Computed values

| Formula | Symmetry | System | Method | Remark | Near-Fermi-level density of states (DOS, window half-width ≈ 0.2 eV) [states/eV per atom] |
|---|---|---|---|---|---|
| TaWSe₄ | - | nanosheet | PBE | - | 0.532 |
| AlNbAs₂Cl₂ | No. 10 | pressurized to 2 GPa | r²SCAN+D3(BJ) | doubtful: the k-mesh, or the interpolation on it, may be too coarse | 0.435 |